Ba2Ga3Ge (space group Fmmm), (110) surface / r2SCAN+rVV10 / surface energy 0.91 J/m2
Ni8GeSi7 (01-1) (space group P-1, triclinic), spin-restricted / r²SCAN / surface energy 1.84 J/m2
LaCoAsH (101) (space group P4/nmm, tetragonal) / r²SCAN / surface energy 1.04 J/m2
Nd4SmN4 (space group C2/m), (201) surface / r²SCAN / surface energy 1.05 J/m2
Na3SI (101) (space group Pnma, orthorhombic) / r2SCAN+rVV10 / surface energy 0.33 J/m2
AgCuHgSnTe4 (102) (space group I-4, tetragonal) / r²SCAN / surface energy 0.31 J/m2
Sr2RhTaO6 (110) (space group I4/m, tetragonal) / r²SCAN / surface energy 1.42 J/m2
Ti2Nb3Mo4 (105) (space group I4/mmm, tetragonal) / r²SCAN / surface energy 2.55 J/m2
Pd3Se4 (100) (space group C2/m, monoclinic) / RPBE / surface energy 0.26 J/m2
UMoC2 (space group Pnma), (012) surface / GGA-PBEsol / surface energy 3.01 J/m2
AgAu31S16 (space group R-3m), (02-21) surface / r²SCAN / surface energy 0.51 J/m2
Nd2Au2Zn15 (space group R-3m), (10-11) surface / r²SCAN / surface energy 1.22 J/m2
Cu2ZnSiTe2Se2 (100) (space group C2, monoclinic) / r2SCAN+rVV10 / surface energy 0.50 J/m2
orthorhombic calcium bismuth tantalate (100) / r²SCAN / surface energy 0.95 J/m2
Cr4Re (110) (space group I4/m, tetragonal) / r²SCAN / surface energy 2.83 J/m2
sodium rhodanide (111) (space group Pnma, orthorhombic) / r²SCAN / surface energy 0.17 J/m2
YAlTeO6 (10-11) (space group P-31c, trigonal) / r²SCAN (remark: may be polar) / surface energy 1.59 J/m2
OsAl3 (space group P42/mnm), (111) surface / r2SCAN+rVV10 (remark: may be polar) / surface energy 1.97 J/m2
Mg16HfTi7O32 (001) (space group C2, monoclinic) / r²SCAN (remark: may be polar) / surface energy 2.05 J/m2
SrMg5Ge2 (space group Immm), (103) surface / DFT-LDA / surface energy 0.77 J/m2
tau1-Fe3Al3Si2 (010) / r²SCAN / surface energy 1.78 J/m2
LiGe3SbTe5 (0001) (space group R3m, rhombohedral) / r²SCAN / surface energy 0.28 J/m2
κ-Hf9W4B (10-11) / r²SCAN / surface energy 2.53 J/m2
SmSb3Se6 (001) (space group P2_1/m, monoclinic) / r2SCAN+rVV10 / surface energy 0.26 J/m2
MgHf3N (021) (space group Cmcm, orthorhombic) / r²SCAN / surface energy 1.85 J/m2
CdAlSbTe (space group R3m), (01-18) surface / r²SCAN / surface energy 0.43 J/m2
Ba7Sr(O2)8 (110) (space group I-42m, tetragonal) / r²SCAN / surface energy 0.50 J/m2
Ba3Ag3Cd2 (space group Cmcm), (010) surface / r²SCAN / surface energy 0.39 J/m2
Ni3Si2 (100) (space group Cmcm, orthorhombic), spin-restricted / r²SCAN / surface energy 1.81 J/m2
Ta3W2 (001) (space group I4/mmm, tetragonal) / r²SCAN / surface energy 2.86 J/m2
AgCuZnGeTe4 (112) (space group I-4, tetragonal) / r2SCAN+rVV10 / surface energy 0.48 J/m2
AgCuCdSnSe4 (102) (space group I-4, tetragonal) / r2SCAN+rVV10 / surface energy 0.52 J/m2